HfTiC2 (space group P4/mmm) by DFT-PBEsol → unit-cell edge length a 3.166 Å, cell length c 4.461 Å, ρ_calc 9.300 g/cm3, average distance from each atom to its closest neighbor 2.231 Å
ZrWSSe₃ (space group P3m1), in the unit cell of MoWSSe₃ by PBE+D3(BJ) → average distance from each atom to its closest neighbor 2.544 Å, average distance from the Zr site to its 6 nearest neighbors 2.635 Å
Pt₂NBr (space group P4̄m2) by DFT-PBEsol → formation energy per atom 0.41 eV/atom
C2Ge5Si5 (space group P3m1) by DFT (LDA) (remark: doubtful: it includes the strain energy of another functional's geometry) → formation energy per atom 0.40 eV/atom
Ca2AlTaO6 (space group P4/mmm) by MACE-MPA-0 (machine-learned potential) (remark: without LO-TO splitting) → highest Γ-point phonon frequency 774 1/cm
GaAlN2 (space group R3m), +3% biaxial strain in the (0001) plane, other dimensions held by DFT (LDA) → directional harmonic mean hole mass ⟨1/mh*⟩⁻¹ 0.466 mₑ, ΔE vs. the undeformed cell 29.16 meV atom⁻¹, mean in-plane stress σ∥ (positive = tensile) 13.61 GPa
Mg₁₆HoCo₁₂ (space group I4̄3m) by DFT-PBE (remark: 4f levels left out) → calculated Eg sampled on the k-grid (possibly larger than the full-zone gap, set to 0 when less than 0.1 eV) 0.00 eV
Ni₃Si (space group Pm3̄m), +1.2% equibiaxial strain in (111) by DFT-PBEsol (remark: without LO-TO splitting) → highest Γ-point phonon frequency 328 1/cm